When ilmenite-type LN is calculated with SevenNet-0+D3(BJ) (machine-learned potential), the min. optical phonon freq. at Γ (imag. as negative) is 154.0 cm-1.